Computed values

## Hg3Pb2CdS3Se3 [No. 157]
LDA results
ρ: 7.009 g/cc
mean nearest-neighbor separation: 2.574 Å
lattice parameter along the a axis: 7.642 Å
c-axis length: 6.847 Å
average distance between Cd and its 4 nearest neighbours: 2.498 Å
average distance between Pb and its 4 nearest neighbours: 2.802 Å

## Bi2SeSI2 [No. 26]
r2SCAN results
ρ: 6.361 g/cc
mean nearest-neighbor separation: 2.842 Å
lattice parameter along the a axis: 4.226 Å
unit-cell edge length b: 10.88 Å
c-axis length: 8.892 Å
average distance between S and its 3 nearest neighbours: 2.717 Å

## NiRu3 [Pm-3m]
PBEsol results
ρ: 11.85 g/cc
mean nearest-neighbor separation: 2.617 Å
lattice parameter along the a axis: 3.702 Å
average distance between Ni and its 12 nearest neighbours: 2.617 Å
average distance between Ru and its 12 nearest neighbours: 2.617 Å

## Sn4SiGe3O16 [No. 71]
PBEsol results
ρ: 6.400 g/cc
mean nearest-neighbor separation: 1.896 Å
lattice parameter along the a axis: 6.408 Å
unit-cell edge length b: 6.526 Å
c-axis length: 12.12 Å
average distance between Ge and its 6 nearest neighbours: 1.922 Å

## Ge4SnSiN8 [No. 82]
PBE results
ρ: 5.431 g/cc
mean nearest-neighbor separation: 1.838 Å
lattice parameter along the a axis: 6.943 Å
c-axis length: 6.969 Å
average distance between Si and its 4 nearest neighbours: 1.800 Å
average distance between Sn and its 4 nearest neighbours: 2.000 Å

## Y4Sc2InGaN8 [Cm]
PBEsol results
ρ: 6.015 g/cc
mean nearest-neighbor separation: 2.266 Å
lattice parameter along the a axis: 21.77 Å
unit-cell edge length b: 3.302 Å
c-axis length: 5.742 Å
lattice angle β of the conventional cell: 96.74 deg

## Zr2Hf4LuY [No. 25]
PBEsol results
ρ: 10.38 g/cc
mean nearest-neighbor separation: 3.125 Å
average distance between Lu and its 12 nearest neighbours: 3.237 Å
average distance between Y and its 12 nearest neighbours: 3.244 Å

## vanadium monocarbide (VC) [No. 71]
PBEsol results
ρ: 5.982 g/cc
mean nearest-neighbor separation: 2.059 Å
average distance between V and its 6 nearest neighbours: 2.060 Å
measured: VC (face-centred cubic, Fm-3m): density = 5.77 g/cm³

## Ga2Al3InN6 [No. 8]
PBE results
ρ: 4.900 g/cc
mean nearest-neighbor separation: 1.933 Å
lattice parameter along the a axis: 11.92 Å
unit-cell edge length b: 3.222 Å
c-axis length: 7.658 Å
lattice angle β of the conventional cell: 104.9 deg

## RuVO3 [R3c]
PBE results
ρ: 6.559 g/cc
mean nearest-neighbor separation: 1.953 Å
lattice parameter along the a axis: 4.858 Å
c-axis length: 14.87 Å
average distance between Ru and its 6 nearest neighbours: 2.061 Å

## cesium strontium bromide (CsSrBr3) [No. 8]
PBEsol results
ρ: 3.685 g/cc
mean nearest-neighbor separation: 3.122 Å
lattice parameter along the a axis: 8.371 Å
unit-cell edge length b: 8.350 Å
c-axis length: 5.934 Å
lattice angle β of the conventional cell: 90.62 deg

## In4As3P [No. 215]
PBE results
ρ: 5.148 g/cc
mean nearest-neighbor separation: 2.633 Å
lattice parameter along the a axis: 6.133 Å
average distance between P and its 4 nearest neighbours: 2.610 Å
average distance between As and its 4 nearest neighbours: 2.671 Å